{"compound": "MoOF3* → MoOF2* + F* on Mo(110) precovered with 10.7 O/nm²", "system": "supercell area of 1.12 nm²", "method": "harmonic transition-state theory on rev-vdW-DF2", "remark": "this method missed its lab check on clean surfaces' barriers; the layer rearranges into a higher form than its reference, and a lower one may exist; the layer has a lower arrangement that the search missed", "log10 of the forward rate constant in s⁻¹ at 200 °C": 4.4, "log10 of the forward rate constant in s⁻¹ at 300 °C": 5.9, "log10 of the forward rate constant in s⁻¹ at 400 °C": 6.9}
{"compound": "the reaction CH2NH2* → CH2NH* + H* on Si-terminated NbSi2(10-12)", "method": "harmonic transition-state theory on r2SCAN+rVV10//rev-vdW-DF2", "remark": "the same calculation in rev-vdW-DF2 missed its lab check on barriers", "log10 of the forward rate constant in s⁻¹ at 200 °C": 0.7, "log10 of the forward rate constant in s⁻¹ at 300 °C": 2.9, "log10 of the forward rate constant in s⁻¹ at 400 °C": 4.4, "log10 of the site-normalized backward rate constant in s⁻¹ at unit coverages, 300 °C": 1.0}